1. Ta(NtBu)(NEt2)3 adsorbed on bare In0.5Ga0.5As(110), 0.51 intact molecules per nm²: r²SCAN+rVV10 (remark: the alloy is an ordered stand-in) d_min(N_ads-Ga_surf) 2.10 angstrom, largest-magnitude change in Ta-N bond length on adsorption (signed) 0.219 angstrom, largest-magnitude change in C-N bond length on adsorption (signed) 0.033 angstrom